Within DFT-PBEsol, monoclinic Gd2O3 [C2/m] (-3.6% biaxial strain in the (001) plane) is found to have a longest distance from Gd to its first shell of neighbours of 2.672 Å and a strain normal to the (001) plane of 2.467 %.